DFT results

When an O atom (bonded to 1 In and 2 Zn; 3.00 Å from the defect) at interstitial H (charge +1; as a hydroxyl; nearest metals Zn at 2.5 Å, Ga at 2.5 Å, In at 2.6 Å, In at 3.4 Å and In at 3.4 Å) in InGaZnO₄ in the amorphous state is calculated with LAK on r2SCAN geometries (remark: such values missed their lab check; a learned potential made the glass), the ¹⁷O NMR quadrupolar coupling parameter C_Q is 4.23 MHz.